First-principles data

Formula; Symmetry; System; Theory; Remark; Result
orthorhombic Ba4AgZn3; Pmm2; -; r2SCAN; -; "lattice constant a 4.706 Å; lattice constant b 5.155 Å; lattice constant c 11.70 Å"
(110)-oriented half-Heusler ZrRuSb surface; -; film thickness 6.6 Å; PET-OMat-S (machine-learned potential); -; surface energy 1.26 J/m²
Pb7SnS8; P4/mmm; As substituting for S (site 3 of 4), 1 in 16; r2SCAN; -; "lattice constant a 5.937 Å; lattice constant c 11.95 Å; mean distance from the doped site to its 6 nearest neighbours 2.956 Å; change in volume per atom -0.354 %"
Mn3Zn2Ga2; C2/m; -; PBEsol; -; shortest distance between two atoms 2.522 Å
Ti4RhCo; P4/mmm; (101) surface, 11.4 Å film; PBEsol; doubtful: the cell isn't fully relaxed; "density of states within about 0.2 eV of the Fermi level 0.932 states/eV per atom; largest spin moment on one atom 0.000 μB"
(010)-oriented monoclinic Cu2InSeS2 surface; Cc; film thickness 5.8 Å; PET-OMAD-S (machine-learned potential); -; surface energy 0.50 J/m²
triclinic V8GaC4; P-1; neutral vanadium vacancy defect (Va(V)) (site 2 of 4), 26-atom supercell, referenced to the pure elements; r²SCAN-L; doubtful: it includes the strain energy of another functional's geometry; defect formation energy 3.25 eV
trigonal TiMo3S2Te6; P3m1; neutral antisite Mo on the Te sublattice (Mo(Te)) (site 4 of 6), 36 atoms/cell; LDA; -; density of states within about 0.4 eV of the Fermi level 0.486 states/eV per atom
trigonal Ti2CoNi2Si4; P-3m1; neutral antisite Co on the Ti sublattice (Co(Ti)), 36 atoms/cell; r2SCAN; -; "mean outward shift of the defect site's first shell of neighbours -0.050 Å; largest shift of a host atom 0.091 Å"
monoclinic K2OsO2F4; C2/m; -; HSE06; -; energy of formation -2.03 eV per atom
orthorhombic FeBiO4; Cmmm; neutral Fe vacancy defect (v(Fe)), 24-atom supercell, referenced to the pure elements; HSE06; doubtful: it includes the strain energy of another functional's geometry; defect formation energy 10.39 eV
Sn6PbGeSi4; C222; -; HSE06; doubtful; computed band gap 0.27 eV